First-principles data

DFT-r2SCAN predicts that Sc$_{2}$SiTe [R$\bar{3}$m] (remark: without scattering by electrons; metallic, and in good metals electrons carry most of the heat; the lattice part leaves out scattering by electrons, so may be too high) has a κ$_{el}$ at 300 K from the Wiedemann–Franz relation of 34.00 W/(m·K), an a-axis lattice thermal conductivity at 300 K (r2SCAN, phonon BTE) of 9.04 W/(m·K), a phonon thermal conductivity along b at 300 K from r²SCAN Boltzmann transport calculations of 9.04 W/(m·K), a lattice thermal conductivity along [001] at 300 K obtained by solving the BTE with r2SCAN force constants of 8.75 W/(m·K), a directionally averaged lattice thermal conductivity κ$_{l}$ at 300 K for a monoisotopic composition (Peierls–Boltzmann equation, r2SCAN) of 9.32 W/(m·K) and a r2SCAN Boltzmann-transport lattice thermal conductivity κ$_{l}$ along the best-conducting direction at 300 K of 9.04 W/(m·K). DFT-r2SCAN gives Y3InN2 [P63/mmc] (remark: without scattering by electrons; metallic, and in good metals electrons carry most of the heat; the lattice part leaves out scattering by electrons, so may be too high) an electronic contribution to the thermal conductivity (WF law, PBEsol, 300 K) of 27.00 W/(m·K), an a-axis lattice thermal conductivity at 300 K (r2SCAN, phonon BTE) of 6.15 W/(m·K), a phonon thermal conductivity along b at 300 K from r²SCAN Boltzmann transport calculations of 6.15 W/(m·K), a lattice thermal conductivity along [001] at 300 K obtained by solving the BTE with r2SCAN force constants of 3.40 W/(m·K), a directionally averaged lattice thermal conductivity κ$_{l}$ at 300 K for a monoisotopic composition (Peierls–Boltzmann equation, r2SCAN) of 5.24 W/(m·K) and a r2SCAN Boltzmann-transport lattice thermal conductivity κ$_{l}$ along the best-conducting direction at 300 K of 6.15 W/(m·K). Boltzmann equation in r2SCAN predicts that Nb$_{3}$N$_{2}$ [R$\bar{3}$c] (remark: without scattering by electrons; metallic, and in good metals electrons carry most of the heat; the lattice part leaves out scattering by electrons, so may be too high) has an electronic thermal conductivity at 300 K from the Wiedemann–Franz law (r2SCAN) of 16.00 W/(m·K), a ratio of κ$_{L}$ in the most conductive direction to that in the least conductive at 300 K (Boltzmann transport, r²SCAN) of 1.01, a r2SCAN BTE phonon thermal conductivity κ$_{ph}$ in the direction of poorest heat conduction at 300 K of 57.20 W/(m·K) and a r²SCAN-calculated mean κ$_{ph}$ at 300 K of 57.7 W/(m·K). r2SCAN+rVV10 gives Hf2AlN MAX phase [P63/mmc] (remark: without scattering by electrons; metallic, and in good metals electrons carry most of the heat; the lattice part leaves out scattering by electrons, so may be too high) an electronic thermal conductivity at 300 K from the Wiedemann–Franz law (r2SCAN) of 40.00 W/(m·K), an a-axis lattice thermal conductivity at 300 K (r2SCAN, phonon BTE) of 29.37 W/(m·K), a phonon thermal conductivity along b at 300 K from r²SCAN Boltzmann transport calculations of 29.37 W/(m·K), a lattice thermal conductivity along [001] at 300 K obtained by solving the BTE with r2SCAN force constants of 17.04 W/(m·K), a directionally averaged lattice thermal conductivity κ$_{l}$ at 300 K for a monoisotopic composition (Peierls–Boltzmann equation, r2SCAN) of 26.29 W/(m·K) and a r2SCAN Boltzmann-transport lattice thermal conductivity κ$_{l}$ along the best-conducting direction at 300 K of 29.37 W/(m·K). Boltzmann equation in r2SCAN predicts that CuGeAsTe [R3m] (remark: without scattering by electrons; metallic, and in good metals electrons carry most of the heat; the lattice part leaves out scattering by electrons, so may be too high) has an electronic thermal conductivity at 300 K from the Wiedemann–Franz law (r2SCAN) of 15.00 W/(m·K), a ratio of κ$_{L}$ in the most conductive direction to that in the least conductive at 300 K (Boltzmann transport, r²SCAN) of 1.05, a κ$_{lat}$ along the lowest-conductivity axis (T = 300 K, r²SCAN) of 12.3 W/(m·K) and a mean κ$_{lat}$ at T = 300 K obtained by solving the phonon Boltzmann equation with r2SCAN force constants of 12.74 W/(m·K). Boltzmann equation in the hybrid HSE06 predicts that Sc3InN2 [P63/mmc] (remark: without scattering by electrons; metallic, and in good metals electrons carry most of the heat; the lattice part leaves out scattering by electrons, so may be too high) has an electronic thermal conductivity at 300 K from the Wiedemann–Franz law (r2SCAN) of 41.00 W/(m·K), a HSE06 Boltzmann-transport lattice thermal conductivity anisotropy (highest/lowest direction) at 300 K of 2.18, a HSE06 Boltzmann-transport lattice thermal conductivity κ$_{l}$ along the poorest-conducting direction at 300 K of 7.75 W/(m·K) and an orientationally averaged κ$_{ph}$ at T = 300 K from the BTE with HSE06 force constants of 13.85 W/(m·K). Boltzmann equation in r2SCAN+rVV10 predicts that Cu$_{2}$TeS [P$\bar{4}$m2] (remark: without scattering by electrons; metallic, and in good metals electrons carry most of the heat; the lattice part leaves out scattering by electrons, so may be too high) has an electronic thermal conductivity at 300 K from the Wiedemann–Franz law (r2SCAN) of 34.00 W/(m·K), a maximum-to-minimum directional phonon thermal conductivity ratio at 300 K from vdW-corrected r²SCAN of 1.09, a lowest directional κ$_{L}$ at 300 K (r2SCAN+vdW) of 5.11 W/(m·K) and a mean κ$_{lat}$ at T = 300 K obtained by solving the phonon Boltzmann equation with r2SCAN force constants of 5.26 W/(m·K). Boltzmann equation in the hybrid HSE06 gives AgPd$_{5}$Te [P4/mmm] (remark: without scattering by electrons; metallic, and in good metals electrons carry most of the heat; the lattice part leaves out scattering by electrons, so may be too high) an electronic thermal conductivity at 300 K from the Wiedemann–Franz law (r2SCAN) of 77.00 W/(m·K), a lattice thermal conductivity anisotropy κ$_{max}$/κ$_{min}$ at 300 K (HSE06) of 1.17, a phonon thermal conductivity κ$_{ph}$ at 300 K in the direction of poorest heat conduction, calculated with HSE06 of 2.44 W/(m·K) and an orientationally averaged κ$_{ph}$ at T = 300 K from the BTE with HSE06 force constants of 2.57 W/(m·K). DFT-r2SCAN predicts that AlGaTi$_{4}$N$_{2}$ [P$\bar{6}$m2] (remark: without scattering by electrons; metallic, and in good metals electrons carry most of the heat; the lattice part leaves out scattering by electrons, so may be too high) has a κ$_{el}$ at 300 K from the Wiedemann–Franz relation of 32.00 W/(m·K), an a-axis lattice thermal conductivity at 300 K (r2SCAN, phonon BTE) of 24.72 W/(m·K), a phonon thermal conductivity along b at 300 K from r²SCAN Boltzmann transport calculations of 24.72 W/(m·K), a lattice thermal conductivity along [001] at 300 K obtained by solving the BTE with r2SCAN force constants of 10.02 W/(m·K), a directionally averaged lattice thermal conductivity κ$_{l}$ at 300 K for a monoisotopic composition (Peierls–Boltzmann equation, r2SCAN) of 21.00 W/(m·K) and a r2SCAN Boltzmann-transport lattice thermal conductivity κ$_{l}$ along the best-conducting direction at 300 K of 24.72 W/(m·K). Boltzmann equation in r2SCAN predicts that In$_{2}$Pd [Fm$\bar{3}$m] (remark: without scattering by electrons; metallic, and in good metals electrons carry most of the heat; the lattice part leaves out scattering by electrons, so may be too high) has an electronic thermal conductivity at 300 K from the Wiedemann–Franz law (r2SCAN) of 120.00 W/(m·K), a ratio of κ$_{L}$ in the most conductive direction to that in the least conductive at 300 K (Boltzmann transport, r²SCAN) of 1.00, a r2SCAN BTE phonon thermal conductivity κ$_{ph}$ in the direction of poorest heat conduction at 300 K of 3.97 W/(m·K) and a r²SCAN-calculated mean κ$_{ph}$ at 300 K of 3.97 W/(m·K). DFT-r2SCAN gives Sc$_{3}$GeN$_{2}$ [P6$_{3}$/mmc] (remark: without scattering by electrons; metallic, and in good metals electrons carry most of the heat; the lattice part leaves out scattering by electrons, so may be too high) a κ$_{el}$ at 300 K from the Wiedemann–Franz relation of 22.00 W/(m·K), an a-axis lattice thermal conductivity at 300 K (r2SCAN, phonon BTE) of 8.21 W/(m·K), a phonon thermal conductivity along b at 300 K from r²SCAN Boltzmann transport calculations of 8.21 W/(m·K), a lattice thermal conductivity along [001] at 300 K obtained by solving the BTE with r2SCAN force constants of 5.76 W/(m·K), a directionally averaged lattice thermal conductivity κ$_{l}$ at 300 K for a monoisotopic composition (Peierls–Boltzmann equation, r2SCAN) of 7.55 W/(m·K) and a r2SCAN Boltzmann-transport lattice thermal conductivity κ$_{l}$ along the best-conducting direction at 300 K of 8.21 W/(m·K). Boltzmann equation in r2SCAN predicts that Y4Al2O [I4/mmm] (remark: without scattering by electrons; metallic, and in good metals electrons carry most of the heat; the lattice part leaves out scattering by electrons, so may be too high) has an electronic contribution to the thermal conductivity (WF law, PBEsol, 300 K) of 8.30 W/(m·K), a ratio of κ$_{L}$ in the most conductive direction to that in the least conductive at 300 K (Boltzmann transport, r²SCAN) of 2.83, a r2SCAN BTE phonon thermal conductivity κ$_{ph}$ in the direction of poorest heat conduction at 300 K of 1.18 W/(m·K), a mean κ$_{lat}$ at T = 300 K obtained by solving the phonon Boltzmann equation with r2SCAN force constants of 2.61 W/(m·K) and an average lattice thermal conductivity at 300 K for a grain size of 20 nm (r2SCAN) of 1.16 W/(m·K). DFT-HSE06 gives InSc$_{2}$N [P6$_{3}$/mmc] (remark: without scattering by electrons; metallic, and in good metals electrons carry most of the heat; the lattice part leaves out scattering by electrons, so may be too high) an electronic thermal conductivity at 300 K from the Wiedemann–Franz law (r2SCAN) of 34.00 W/(m·K), a lattice thermal conductivity along the a axis at 300 K from the Boltzmann transport equation with HSE06 of 12.01 W/(m·K), a phononic thermal conductivity κ$_{ph}$ parallel to the crystallographic b axis at 300 K from the BTE at the HSE06 level of 12.01 W/(m·K), a component of the lattice thermal conductivity tensor along c at 300 K (DFT-HSE06, BTE) of 7.98 W/(m·K), an isotopically pure mean κ$_{L}$ at 300 K (HSE06, BTE) of 10.68 W/(m·K) and a phonon thermal conductivity in the direction of highest conductivity at 300 K from HSE06 Boltzmann transport calculations of 12.01 W/(m·K). DFT-r2SCAN gives GdLa$_{3}$O [Pm$\bar{3}$m] (remark: without scattering by electrons or spins; metallic, and in good metals electrons carry most of the heat; the lattice part leaves out scattering by electrons, so may be too high) an electronic contribution to the thermal conductivity (WF law, PBEsol, 300 K) of 16.00 W/(m·K), an a-axis lattice thermal conductivity at 300 K (r2SCAN, phonon BTE) of 7.17 W/(m·K), a phonon thermal conductivity along b at 300 K from r²SCAN Boltzmann transport calculations of 7.17 W/(m·K), a lattice thermal conductivity along [001] at 300 K obtained by solving the BTE with r2SCAN force constants of 7.17 W/(m·K), a directionally averaged lattice thermal conductivity κ$_{l}$ at 300 K for a monoisotopic composition (Peierls–Boltzmann equation, r2SCAN) of 7.34 W/(m·K) and a r2SCAN Boltzmann-transport lattice thermal conductivity κ$_{l}$ along the best-conducting direction at 300 K of 7.17 W/(m·K). Boltzmann equation in r2SCAN predicts that CuPdS2 [Pmna] (remark: without scattering by electrons; metallic, and in good metals electrons carry most of the heat; the lattice part leaves out scattering by electrons, so may be too high) has an electronic thermal conductivity at 300 K from the Wiedemann–Franz law (r2SCAN) of 24.00 W/(m·K), a ratio of κ$_{L}$ in the most conductive direction to that in the least conductive at 300 K (Boltzmann transport, r²SCAN) of 1.39, a κ$_{lat}$ along the lowest-conductivity axis (T = 300 K, r²SCAN) of 15.6 W/(m·K) and a mean κ$_{lat}$ at T = 300 K obtained by solving the phonon Boltzmann equation with r2SCAN force constants of 18.36 W/(m·K). r2SCAN+U+rVV10 gives ScTe$_{2}$ [Immm] (remark: without scattering by electrons; metallic, and in good metals electrons carry most of the heat; the lattice part leaves out scattering by electrons, so may be too high) an electronic thermal conductivity at 300 K from the Wiedemann–Franz law (r2SCAN) of 18.00 W/(m·K), a BTE-calculated LTC along the a axis at 300 K using r2SCAN+U of 3.19 W/(m·K), a r2SCAN+U phonon thermal conductivity in the b direction at 300 K from the Boltzmann transport equation of 2.51 W/(m·K), a c-axis lattice thermal conductivity at 300 K from the Boltzmann transport equation with r2SCAN+U of 2.54 W/(m·K), an average κ$_{L}$ at 300 K without isotope scattering (r2SCAN+U, phonon BTE) of 2.78 W/(m·K) and a largest eigenvalue of κ$_{lat}$ (r2SCAN+U, phonon BTE, T = 300 K) of 3.19 W/(m·K). Boltzmann equation in r2SCAN gives AgY$_{2}$S [Cmcm] (remark: without scattering by electrons; metallic, and in good metals electrons carry most of the heat; the lattice part leaves out scattering by electrons, so may be too high) an electronic thermal conductivity at 300 K from the Wiedemann–Franz law (r2SCAN) of 18.00 W/(m·K), a ratio of κ$_{L}$ in the most conductive direction to that in the least conductive at 300 K (Boltzmann transport, r²SCAN) of 3.79, a r2SCAN BTE phonon thermal conductivity κ$_{ph}$ in the direction of poorest heat conduction at 300 K of 1.80 W/(m·K) and a r²SCAN-calculated mean κ$_{ph}$ at 300 K of 4.64 W/(m·K).